Simulation summary

PET-OMat-S (machine-learned potential) run on tetragonal CsNaMg2As2 (P4mm) (remark: without LO-TO splitting) finished: maximum zone-center phonon frequency (no LO-TO splitting) = 286 cm⁻¹
PET-OMAD-S (machine-learned potential) run on rhombohedral GeSi3 (R3m) finished: lattice thermal conductivity at 300 K, averaged over x, y and z = 62.17 W/(m K), phonon thermal conductivity κph in the plane normal to c at 300 K = 66.09 W/(m K), lattice thermal conductivity in the c direction at 300 K = 54.31 W/(m K), isotopically pure lattice thermal conductivity κ_pure at 300 K, averaged over x, y and z = 69.49 W/(m K) [experiment: Si0.75Ge0.25 (alloy, amorphous): thermal conductivity 0.76 W/(m K) (film, differential 3-omega), thermal conductivity 0.76 W/(m K) (298 K, cross-plane, sputtered film)]
r2SCAN run on tetragonal MgGa2SiSb4 (I-42m) (remark: doubtful) finished: electron effective mass m* = 0.06 m₀
PBEsol run on trigonal AgNaCu2Se2 (P-3m1) finished: compression modulus = 53 GPa
r2SCAN run on monoclinic Na2CdGeSeS3 (Cm) finished: compression modulus = 31 GPa
PBEsol run on trigonal SrMg5Sb4 (P-3m1) (remark: doubtful) finished: average high-frequency dielectric constant = 12.05, n∞ (orientational average) = 3.471
GFN1-xTB (tight binding) run on hexagonal Zr2S (P63/mmc), +0.75% uniaxial strain along [0001] (remark: without LO-TO splitting) finished: maximum zone-center phonon frequency (no LO-TO splitting) = 153 cm⁻¹
PET-OMAD-S (machine-learned potential) run on cubic Ba2AuP (Fm-3m) finished: polycrystalline P-wave velocity = 3.179 km/s, polycrystalline shear wave velocity = 1.789 km/s, elastic Debye temperature θD = 192.5 K
PET-OMat-S (machine-learned potential) run on tetragonal K3In2I5 (I4/mmm) finished: compression modulus = 11 GPa
r2SCAN+rVV10 run on trigonal ZnGeS2 (P3m1) finished: theoretical minimum direct band gap = 1.804 eV
WC run on tetragonal CoPd3 (I4/mmm) finished: density of electronic states g(E) within roughly 0.2 eV on either side of the Fermi level = 1.164 states/eV per atom, average electron speed at the Fermi level = 2.883 10⁵ m/s, spin polarization near EF = -61.82 %, max. atomic spin moment ms = 2.110 Bohr magnetons [experiment: CoPd3 (phase not stated): ordered moment 2 μB (for Co, neutron diffraction)]
HISS run on hexagonal LaAgAs (P63/mmc) finished: lowest optical-branch frequency at the BZ center (negative for an imaginary mode) = 59.63 cm⁻¹
r2SCAN run on orthorhombic Ta3Mo (Immm), on the lattice of Zr3Mo (remark: without LO-TO splitting) finished: maximum zone-center phonon frequency (no LO-TO splitting) = 155 cm⁻¹
PBEsol run on HgBe3S3Se (R3m), -1% uniaxial strain along [11-20] (remark: doubtful) finished: average high-frequency dielectric constant = 6.634, n∞ (orientational average) = 2.576
r2SCAN run on hexagonal Nb4B2SnGe (P-6m2) finished: unit-cell edge length a = 3.313 angstrom, unit-cell parameter c = 13.19 angstrom, crystal density = 7.741 g/cm3, average nearest-neighbor distance ⟨dNN⟩ = 2.409 angstrom
HSE06 run on wolframite-type NiMoO4 (P2/c), -2.4% uniaxial strain along [100] (remark: not the ground state) finished: net magnetic moment μ = 0.33 μB/atom